First-principles data

Within r²SCAN+rVV10, Ba3TaP3O (Pnma) is found to have an elastic modulus c11 of 92.6 GPa, an elastic modulus c12 of 26.8 GPa, an elastic modulus c13 of 19.6 GPa, an elastic modulus c22 of 94.0 GPa, an elastic modulus c23 of 33.1 GPa and an elastic modulus c33 of 72.0 GPa. Within r²SCAN+rVV10, C16H13Br4N (P-1) is found to have a hole effective mass at 14° from the a axis of 4.6 m_e, a mh* at 19° from [01−1] of 9.0 m_e and a mh* at 9° from [1−1−1] of 38 m_e. Within r²SCAN, FeNi14Si (P4/mmm) is found to have an average Bader volume per Fe atom of 9.9 Å3, an average Bader volume per Ni atom of 10.6 Å3 and an average Bader volume per Si atom of 11.0 Å3. Within r²SCAN, Nb2Ni3Pt3 (R32) is found to have a modulus of the Ni atomic spin moment with SO coupling of 0.26 Bohr magnetons. Within r²SCAN+rVV10, BaPdSb2 (Cmcm) is found to have a ρλ product along the least favorable axis of 66.8 ×10⁻¹⁶ Ω m². Within r²SCAN+U, TlNi(SO4)2 (C2/m) is found to have a S 3p PDOS per atom integrated over occupied states of 1.2, a S 3p-band center vs. EF (occupied states) of -6.25 eV, an O 2p PDOS per atom integrated over occupied states of 4.9 and an O 2p-band center vs. EF (occupied states) of -3.12 eV. CsHgBr3 (Pm-3m) was studied in r²SCAN+rVV10, where its nearest-neighbour Hg–Br distance equals 2.78 angstrom and its nearest-neighbour Cs–Br distance equals 3.92 angstrom. C12H20CoN10O6 (P-1) was studied in r²SCAN+rVV10, where its E_above_hull equals 195 meV/atom, its cohesive energy per atom equals 4.59 eV/atom and its calculated density equals 1.69 g cm⁻³. Within r²SCAN, ScZrZnGa (F-43m) is found to have an average net Bader charge per Sc atom of 1.39 e, an average net Bader charge per Zr atom of 1.01 e, an average net Bader charge per Zn atom of -1.00 e and an average net Bader charge per Ga atom of -1.40 e. Li2BeSiS4 (I-4) was studied in r²SCAN, where its elastic modulus c11 equals 87.2 GPa, its elastic modulus c12 equals 27.9 GPa, its elastic modulus c13 equals 46.5 GPa, its elastic modulus c33 equals 71.2 GPa, its elastic modulus c44 equals 44.4 GPa and its elastic modulus c66 equals 28.7 GPa. CoV3(PO4)4 (P1) was studied in r²SCAN+U, where its nearest-neighbour P–O distance equals 1.49 angstrom, its nearest-neighbour V–O distance equals 1.90 angstrom and its nearest-neighbour Co–O distance equals 1.95 angstrom. W8Mn (I4/mmm) was studied in r²SCAN+SOC, where its magnetic anisotropy energy density equals -3.66 MJ/m³, its anisotropy energy E_ani equals -3.2 meV per magnetic atom and its spin contribution to the magnetization equals 0.20 T. Within r²SCAN, Hf3NiRh2Ga2Al (Amm2) is found to have a wavelength of the dip in reflectivity of 560 nm and a reflectivity at the dip of 50 %. Within r²SCAN+rVV10, CaLa2Bi2 (P4/mbm) is found to have an ε′(633 nm) of 8.7 and an imaginary part of the relative permittivity at 633 nm of 12. SnGe (F-43m) was studied in r²SCAN, where its D(EF) equals 0.003 per eV per atom. Sr2Pd6InSi (C2/m) was studied in r²SCAN, where its ε″ (interband, 0.5 eV) equals 51, its ε″ (interband, 0.75 eV) equals 35, its ε″ (interband, 1 eV) equals 22, its ε″ (interband, 1.25 eV) equals 18, its ε″ (interband, 1.5 eV) equals 15 and its ε″ (interband, 2 eV) equals 16.